Computed values

| Compound | Symmetry | System | Method | Remark | Result |
|---|---|---|---|---|---|
| PtMo<sub>2</sub>Ti<sub>3</sub> | P4/mmm, tetragonal | - | r2SCAN meta-GGA | - | volume 16 Å³/atom |
| Ti<sub>2</sub>CaO<sub>4</sub> | Cmcm, orthorhombic | barium-on-calcium substitution, site fraction 1/6 | r2SCAN meta-GGA | - | lattice constant a 3.115 Å; lattice constant b 9.737 Å; lattice constant c 10.11 Å; mean distance from the doped site to its 6 nearest neighbours 2.532 Å; change in volume per atom 2.511 % |
| SnGe5Si8 | R3m | neutral Ge-on-Si antisite (site 1 of 8), 42-atom cell, from the pure elements | optB88-vdW | doubtful: it includes the strain energy of another functional's geometry | formation energy 0.0 eV |
| Hf<sub>5</sub>C<sub>4</sub>N | C2/m, monoclinic | neutral oxygen interstitial, simulation box of 30 atoms | BEEF-vdW | - | density of states within about 0.4 eV of the Fermi level 0.161 states/eV per atom |
| Nb5Si3 | P63/mcm | Cd substituting for Nb (8-fold site), 1 in 20 | r2SCAN meta-GGA | - | density of states within about 0.4 eV of the Fermi level 0.628 states/eV per atom |
| Mo<sub>3</sub>TiS<sub>2</sub>Se<sub>6</sub> | Cm, monoclinic | chlorine-on-sulfur substitution (next to 1 Mo and 2 Ti), site fraction 1/4 | r2SCAN+D3(BJ)-ATM | - | density of states within about 0.4 eV of the Fermi level 0.251 states/eV per atom |
| SrLa4Pt4 | I4/m | - | r2SCAN+D3(BJ) | - | density of states within about 0.2 eV of the Fermi level 0.615 states/eV per atom |
| Ti<sub>3</sub>N | R-3c, rhombohedral | vanadium-on-titanium substitution, site fraction 1/24 | r2SCAN+SOC | - | density of states within about 0.4 eV of the Fermi level 0.716 states/eV per atom |
| (010) Y<sub>3</sub>C surface | Immm, orthorhombic | 7.4 Å slab | r2SCAN meta-GGA | - | surface energy 0.9 J/m2 |
| (001) Ni<sub>4</sub>Nb surface | Imma, orthorhombic | 12.2 Å slab | BEEF-vdW | doubtful: it includes the strain energy of another functional's geometry | surface energy 2.1 J/m2 |
| In<sub>2</sub>Y<sub>6</sub>CO | Fm-3m, cubic | neutral native indium interstitial, 30-atom simulation cell, with respect to the elemental phases | MS1 | doubtful: it includes the strain energy of another functional's geometry | formation energy 3.6 eV |
| (11-20) ZnCd<sub>2</sub>SSe<sub>2</sub> surface | P3m1, trigonal | 6.2 Å slab | r2SCAN+D4 | - | ionization energy 6.0 eV |
| MgNi2As | Cmcm | (010) surface, 4.8 Å film | r2SCAN meta-GGA | - | mean distance to the nearest neighbour 2.369 Å; distance between the film's outermost nuclei 3.323 Å; shortest distance between two atoms 2.264 Å |
| V<sub>5</sub>Ti | P2/m, monoclinic | - | r2SCAN meta-GGA | - | elastic Debye temperature 296.4 K |
| Y<sub>4</sub>CS<sub>3</sub> | I4/mmm, tetragonal | nitrogen-on-sulfur substitution (site 1 of 2), site fraction 1/12 | DFT-LDA | - | density of states within about 0.4 eV of the Fermi level 0.272 states/eV per atom |
| RhZn2Ga | P63/mmc | (0001) surface, 4.0 Å film | r2SCAN meta-GGA | doubtful | work function 4.1 eV |